r2SCAN+rVV10 predicts that a free-standing (101) film of 5 cation layers cut from tetragonal (P42/nmc) HfO2 (indexed on a 3.6 × 3.6 × 5.2 Å cell, with 5 H2O taken up on each face per 45 Å² cell) (remark: the same calculation in HSE06 missed its lab check; it may have no barrier to the lower form; some molecules are loosely bound and turn easily; sensitive to the arrangement of H; only metastable; the k-mesh can miss a band edge) has a mean bulk-based ionization potential (IP) of the top and bottom surfaces of 7.09 eV.
one-shot HSE06 on r2SCAN+rVV10 orbitals and geometries gives a free-standing (001) slab of polar orthorhombic (Pca21) Hf0.5Zr0.5O2 with 6 cation layers (polar axis c, Hf and Zr in alternate planes, with 3 H2O taken up on each face and 1 × (H⁺ taken off on the positive face and H⁺ added on the negative face) per 26 Å² cell) (remark: this method missed its lab check; some molecules are loosely bound and turn easily; sensitive to the arrangement of H; the k-mesh can miss a band edge) an ionization energy (IE) from the bulk VBM at the face with positive polarization charge of 7.10 eV and a bulk-based ionization potential (IP) of the negative polar face of 6.16 eV.
r2SCAN+rVV10 predicts that a free-standing ZrO2 slab (parent phase: monoclinic P21/c, orientation: (111), cation layers: 5) (with 2 × (O replaced by NH) on each face per 49 Å² cell) (remark: not checked against measurements; sensitive to the arrangement of H; the k-mesh can miss a band edge) has an ionization energy averaged over both surfaces of 6.08 eV, an Eea averaged over the two sides of 2.00 eV and a calculated Eg (counting any surface states) of 4.1 eV.